HSE06 gives K2TaNbO6 (Cm) (+2% uniaxial strain along [001], other dimensions held) (remark: doubtful) a directionally averaged hole effective mass (harmonic mean) of 1.630 m_e.